First-principles data

| Formula | Symmetry | Functional | Result |
|---|---|---|---|
| V2W4Mo3 | No. 164 | DFT (r2SCAN) | principal component of the electric field gradient at the vanadium site 0.35 ×10²¹ V/m²; V quadrupolar asymmetry parameter ηQ 0.00; magnitude of the V quadrupole coupling constant 0.437 MHz; max. NQR freq. (V) 0.094 MHz |
| Rb2VTe2S | No. 2 | r²SCAN+rVV10 | tellurium 5p occupation number per atom 4.8; band center ε_5p − E_VBM of occupied Te states -1.54 eV; sulfur 3p occupation number per atom 4.7; band center ε_3p − E_VBM of occupied S states -3.29 eV |
| TiNbTe4 | No. 12 | r²SCAN+rVV10 | average imaginary part of the interband relative permittivity (800–2500 nm) 19 |
| SrYPd2 | No. 123 | DFT (r2SCAN) | average Bader volume of Sr 19.7 Å³; average Bader volume of Y 15.3 Å³; average Bader volume of Pd 29.6 Å³ |
| perite (PbBiO2Cl) | - | r²SCAN + spin-orbit coupling | spin splitting of the valence band 0.00 meV; VB spin-splitting coefficient α 0.00 eV Å; SOC-induced conduction-band spin splitting 0.00 meV; linear spin-splitting coefficient of the conduction band 0.00 eV Å |
| Sc3Ir4Zn | No. 123 | DFT (r2SCAN) | lightness (L*) 76; CIELAB a* (+ red, − green) 4; CIELAB b* (+ yellow, − blue) 12; chroma in the CIE L*a*b* colour space 12 |
| NiAs-type NiSe | - | DFT (r2SCAN) | mean Ni spin moment together with the spin it induces in its surroundings 1.33 Bohr magnetons |
| Ba2PdZn4Si3 | No. 115 | DFT (r2SCAN) | average Bader volume of Ba 24.6 Å³; average Bader volume of Pd 21.6 Å³; average Bader volume of Zn 16.1 Å³; average Bader volume of Si 23.2 Å³ |
| Mg2PdAg5 | No. 55 | DFT (r2SCAN) | Pd-4d N(EF) per eV per Pd atom 0.19; Ag-4d N(EF) per eV per Ag atom 0.049 |
| Hf2Al | P63/mmc | DFT (r2SCAN) | reflectivity at 450 nm 50 %; reflectivity at 550 nm 48 %; reflectivity at 633 nm 49 %; reflectivity at 650 nm 51 % |
| Ca4SiBr4 | No. 12 | r²SCAN+rVV10 | heat of formation -1.73 eV per atom |
| Ni2TaSn | No. 194 | DFT (r2SCAN) | wavelength of the reflectance dip 660 nm; minimum reflectance of the dip 46 % |
| Ta3Mo2Rh | No. 65 | DFT (r2SCAN) | tantalum 5d occupation number per atom 3.8; barycentre of the filled part of the Ta 5d band referenced to the Fermi energy -2.71 eV; molybdenum 4d occupation number per atom 5.4; barycentre of the filled part of the Mo 4d band referenced to the Fermi energy -2.34 eV; rhodium 4d occupation number per atom 8.2; barycentre of the filled part of the Rh 4d band referenced to the Fermi energy -3.60 eV |
| Rb4GeSe4 | No. 137 | r²SCAN+rVV10 | energy separation between the two highest valence bands 0.00 eV |
| Co2NiGe | No. 123 | DFT (r2SCAN) | DOS at EF 0.34 per eV per atom |
| CsLiCl2 | P4/nmm | r²SCAN+rVV10 shifted to the HSE06 gap | refractive index in the long-wavelength limit 1.64; optical permittivity ε_opt 2.70; optical constant n at 589 nm 1.66; Δn(λ → ∞) 0.006; birefringence (λ = 589 nm) 0.006; Abbe no. 51 |
| C6H2Ag2N2O4 | No. 78 | r²SCAN+rVV10 | nearest-neighbour C–H distance 1.08 Å; nearest-neighbour C–O distance 1.24 Å; nearest-neighbour C–N distance 1.33 Å; nearest-neighbour Ag–N distance 2.21 Å; nearest-neighbour Ag–O distance 2.28 Å |
| Y4IrAg3 | No. 166 | DFT (r2SCAN) | Y-4d N(EF) per eV per Y atom 0.85; Ir-5d N(EF) per eV per Ir atom 0.30; Ag-4d N(EF) per eV per Ag atom 0.075 |
| HfNbGe2Sb2 | No. 99 | DFT (r2SCAN) | Hf-5d N(EF) per eV per Hf atom 0.46; Nb-4d N(EF) per eV per Nb atom 0.55; Ge-4s N(EF) per eV per Ge atom 0.013; Ge-4p N(EF) per eV per Ge atom 0.11; Sb-5s N(EF) per eV per Sb atom 0.011; Sb-5p N(EF) per eV per Sb atom 0.14 |
| C19H17BrO2 | No. 2 | r²SCAN+rVV10 | carbon 2p occupation number per atom 2.8; band center ε_2p − E_VBM of occupied C states -4.33 eV; hydrogen 1s occupation number per atom 0.7; band center ε_1s − E_VBM of occupied H states -5.13 eV; oxygen 2p occupation number per atom 4.4; band center ε_2p − E_VBM of occupied O states -3.70 eV |
| Ba3Ag3Sn8 | No. 12 | DFT (r2SCAN) | heat of formation -0.38 eV per atom |
| K3Ag2NpCl9 | No. 164 | r²SCAN+U | band center ε_5f − E_VBM of occupied Np states -2.15 eV; chlorine 3p occupation number per atom 5.5; band center ε_3p − E_VBM of occupied Cl states -3.05 eV |
| AgPuTe2 | No. 113 | hybrid DFT (HSE06) | theoretical electronic band gap 1.22 eV |
| Ag3IrBr7 | No. 8 | r²SCAN+rVV10 | saturation magnetization 0.036 T; degree of spin polarisation at the Fermi energy -10 % |
| Ru2CrGa | No. 123 | DFT (r2SCAN) | heat of formation -0.19 eV per atom |
| Ra4Te3Se | No. 65 | r²SCAN+rVV10 | atomic volume 45.0 Å^3/atom |
| BaSrCdAsP | No. 36 | hybrid DFT (HSE06) | theoretical electronic band gap 1.45 eV |
| V14WFe | Cmmm | DFT (r2SCAN) | plasma energy 5.21 eV; rms band velocity at the Fermi level 3.30 ×10⁵ m/s; ρ0 × λ 6.70 ×10⁻¹⁶ Ω m²; lowest Drude plasma frequency 4.28 eV; max. plasma freq. 6.21 eV; resistivity × MFP along the best axis 4.69 ×10⁻¹⁶ Ω m² |
| CaBi3S6 | No. 11 | r²SCAN+rVV10 | Ca-3d N(EF) per eV per Ca atom 0.054; Bi-6s N(EF) per eV per Bi atom 0.14; Bi-6p N(EF) per eV per Bi atom 0.036; S-3p N(EF) per eV per S atom 0.44 |
| Li2AgBiBr6 | No. 5 | r²SCAN+rVV10 | principal component of the electric field gradient at the silver site -1.02 ×10²¹ V/m²; Ag quadrupolar asymmetry parameter ηQ 0.63; principal component of the electric field gradient at the bismuth site 1.60 ×10²¹ V/m²; Bi quadrupolar asymmetry parameter ηQ 0.80; magnitude of the Bi quadrupole coupling constant 16.3 MHz; max. NQR freq. (Bi) 2.57 MHz |
| Cs2PuBr5Cl | No. 8 | r²SCAN+U | largest on-site spin moment (sphere-integrated) 3.93 Bohr magnetons |
| Cu2InGaO4 | P-3m1 | r²SCAN + spin-orbit coupling | spin splitting of the valence band 0.00 meV; VB spin-splitting coefficient α 0.00 eV Å; SOC-induced conduction-band spin splitting 0.00 meV; linear spin-splitting coefficient of the conduction band 0.00 eV Å |